DFT results

| Compound | Space group | System | Theory | Result |
|---|---|---|---|---|
| rhombohedral InGaZnO<sub>4</sub> (IGZO) | R3m | lithium atom occupying a zinc lattice site, 1/4 substitution | GGA-PBEsol | a-axis lattice constant 3.313 Å; lattice parameter c 25.72 Å; average distance from the dopant site to its 4 nearest neighbors 2.021 Å; volume change per atom -0.571 % |
| orthorhombic CdSn<sub>5</sub>O<sub>6</sub> (cadmium tin oxide) | Pmm2 | nitrogen atom occupying an oxygen lattice site (site 2 of 4), x_N = 16.7% | PBE+D3(BJ) | a-axis lattice constant 3.621 Å; cell length b 12.17 Å; lattice parameter c 4.784 Å; average distance from the dopant site to its 4 nearest neighbors 2.214 Å; volume change per atom 1.198 % |
| rhombohedral ordered Sn<sub>0.5</sub>Ge<sub>0.2</sub>Si<sub>0.3</sub> | R3m | thallium atom occupying a tin lattice site (site 2 of 5), x_Tl = 20% | GGA-PBEsol | a-axis lattice constant 3.879 Å; lattice parameter c 61.55 Å; average distance from the dopant site to its 4 nearest neighbors 3.008 Å; volume change per atom -2.629 % |
| tetragonal intermetallic Ni<sub>3</sub>Cu<sub>2</sub> | I4/mmm | - | GGA-PBEsol | a-axis lattice constant 2.468 Å; lattice parameter c 17.57 Å; volumetric mass density 9.409 g/cm3; average nearest-neighbor distance ⟨d<sub>NN</sub>⟩ 2.447 Å; minimum distance between any two atoms 2.417 Å |
| monoclinic CGe<sub>3</sub> | C2/m | antimony atom occupying a germanium lattice site (4-fold site), x_Sb = 8.33% | r²SCAN | a-axis lattice constant 7.594 Å; cell length b 7.375 Å; lattice parameter c 6.187 Å; average nearest-neighbor distance at the doped site 2.208 Å; volume change per atom 4.370 % |
| trigonal intermetallic MgYAg | P31m | - | r²SCAN | a-axis lattice constant 7.611 Å; lattice parameter c 4.211 Å |
| chalcopyrite cadmium tin arsenide | - | gallium atom occupying a tin lattice site, 1/8 substitution | r²SCAN | a-axis lattice constant 6.096 Å; lattice parameter c 12.04 Å; average distance from the dopant site to its 4 nearest neighbors 2.473 Å; volume change per atom -1.663 % |
| orthorhombic Sc<sub>2</sub>AlN<sub>3</sub> (scandium aluminum nitride) | Immm | - | GGA-PBE | a-axis lattice constant 3.084 Å; cell length b 4.459 Å; lattice parameter c 9.228 Å; volumetric mass density 4.159 g/cm3; average nearest-neighbor distance ⟨d<sub>NN</sub>⟩ 2.141 Å; minimum distance between any two atoms 2.108 Å |